Computed values

GaIr3La2 [R-3m, #166], neutral Ga-on-Ir antisite, 24-atom simulation cell, with respect to the elemental phases
functional: r²SCAN+D3(BJ)-ATM+SOC
remark: doubtful: it includes the strain energy of another functional's geometry
ΔE_f: 0.5 eV

CuIn2Pd9 [P4/mmm, #123], neutral Cu-on-Pd antisite (site 2 of 4), 24-atom simulation cell, with respect to the elemental phases
functional: HSE
remark: doubtful: it includes the strain energy of another functional's geometry
ΔE_f: 0.2 eV

ordered HfS0.5Te1.5 [C2/m, #12], neutral Hf-on-Te antisite (site 2 of 3), 36-atom simulation cell, with respect to the elemental phases
functional: rVV10
ΔE_f: 3.7 eV

Ba2CuO6W [I4/mmm, #139], neutral O vacancy (5-fold site), 30-atom simulation cell, with respect to the elemental phases
functional: GGA-PBEsol
remark: doubtful
ΔE_f: 3.0 eV

Ca3MnN3 [Cmcm, #63], neutral Mn vacancy, 56-atom simulation cell, with respect to the elemental phases
functional: MACE-MPA-0 (machine-learned potential)
ΔE_f: 3.7 eV

NbO4Ti [Pmma, #51], neutral Nb vacancy, 24-atom simulation cell, with respect to the elemental phases
functional: optB88-vdW
remark: doubtful: it includes the strain energy of another functional's geometry
ΔE_f: 4.7 eV

CoAl3 [P63/mmc], neutral Co vacancy, 32-atom cell, Al-rich
functional: AM05
remark: doubtful: it includes the strain energy of another functional's geometry
ΔE_f: 1.4 eV

MoNb3 [P4/mmm, #123], neutral Nb vacancy (next to 8 Nb), in the molybdenum-rich limit, using a cell of 32 atoms
functional: r²SCAN
ΔE_f: 2.5 eV

Cu6NiPt5 [Immm, #71], neutral Cu vacancy (next to 4 Cu, 1 Ni and 7 Pt), 36-atom simulation cell, with respect to the elemental phases
functional: WC
remark: doubtful: it includes the strain energy of another functional's geometry
ΔE_f: 1.9 eV

La3O7Sb [Cmcm, #63], neutral La vacancy (7-fold site), 44-atom simulation cell, with respect to the elemental phases
functional: r²SCAN
ΔE_f: 14.7 eV

Al3RuTi2 [P63/mmc, #194], neutral Al vacancy, 36-atom simulation cell, with respect to the elemental phases
functional: GGA-PBEsol
ΔE_f: 2.3 eV

ordered Hf0.5Zr1.5AlC [P3m1, #156], neutral Al self-interstitial, 32-atom simulation cell, with respect to the elemental phases
functional: r²SCAN
ΔE_f: -1.0 eV

ordered Sn0.25Ge0.6875Si0.0625 [P3m1, #156], neutral Ge vacancy (site 9 of 11), 48-atom simulation cell, with respect to the elemental phases
functional: GGA-PBEsol
remark: doubtful: a label or description may not fit the structure that was computed
ΔE_f: 1.0 eV

F4O2OsRb2 [C2/m, #12], neutral Rb vacancy, 36-atom simulation cell, with respect to the elemental phases
functional: r²SCAN
ΔE_f: 4.8 eV

InGaAs2 [P-4m2], neutral Ga vacancy, 32-atom cell, from the pure elements
functional: LDA
remark: doubtful: it includes the strain energy of another functional's geometry
ΔE_f: 3.3 eV

Cu2Ga2NiPdZr2 [P-4m2, #115], neutral Cu vacancy (14-fold site), 32-atom simulation cell, with respect to the elemental phases
functional: r²SCAN
ΔE_f: 0.2 eV